We ran DFT-r2SCAN on an added oxygen atom in amorphous Ti47N33O20 (mean over cells) (remark: not checked against measurements; a cell of the glass isn't fully settled; the settled glass's own saddles weren't calculated, which makes the barrier unsure; one hop may have a higher saddle; an unconverged hop may be higher; exchange with the host's own atoms wasn't searched, and may be easier; a learned potential made the glass) and found that its zero-point correction to the activation energy of permeation (from triplet O2 gas) is 0.01 eV.